## Hf5SSe4Te5 [P3m1]
rev-vdW-DF2 results
ΔE<sub>f</sub>: -1.11 eV/atom

## orthorhombic FeLiN [No. 31]
SevenNet-0 (machine-learned potential) results
ΔE<sub>f</sub>: -0.39 eV/atom